Computed values

When Ni₃Pd₃SnTe₂ (I4mm, #107) is calculated with r²SCAN, the ΔH_f is -0.25 eV atom⁻¹. When GaF3 (Pm-3m) is calculated with r²SCAN, the high-frequency dielectric constant is 2.06, the frequency of the lowest Γ-point optical mode is 172 cm⁻¹ and the highest Γ-point phonon frequency including LO–TO splitting is 694 cm⁻¹. We ran r²SCAN on β-Li2TiO3 (C2/c) and found that its net magnetic moment μ is 0.00 μ_B/atom. When Pb3TeSe2 (P-3m1) is calculated with r²SCAN, the high-frequency dielectric constant is 19.46.